Q: What does r2SCAN+SOC give for TiPdAl(10-10) surface (P6_3/mmc) (11.5 Å film) (remark: doubtful: it includes the strain energy of another functional's geometry)?
A: The surface energy γ is 2.07 J/m^2.

Task: estimate the optPBE-vdW result for ordered InP0.6Sb0.4(100) surface (C2) (19.4 Å film) (remark: doubtful: it includes the strain energy of another functional's geometry).
Answer: surface energy γ 0.67 J/m^2

Task: estimate the r2SCAN+D3(BJ) result for LiVSi2O6 pyroxene(110) surface (12.5 Å film).
Answer: surface energy γ 1.19 J/m^2

Task: estimate the MACE-MPA-0 (machine-learned potential) result for Au4In2SnSb(100) surface (I4/mmm) (8.4 Å film).
Answer: surface energy γ 0.31 J/m^2

Q: What does DFT-PBEsol give for Pt2Ni8Ga(110) surface (C2/m) (10.4 Å film)?
A: The surface energy γ is 2.60 J/m^2.

Q: What does DFT-PBEsol give for AlBAs2(100) surface (P-4m2) (12.8 Å film)?
A: The surface energy γ is 0.84 J/m^2.

Task: estimate the r2SCAN+SOC result for Hf4Zr2CN5(010) surface (C2/m) (14.5 Å film) (remark: doubtful: it includes the strain energy of another functional's geometry).
Answer: surface energy γ 2.95 J/m^2

Task: estimate the DFT-PBEsol result for AuCu3In(100) surface (Imma) (8.2 Å film).
Answer: surface energy γ 1.34 J/m^2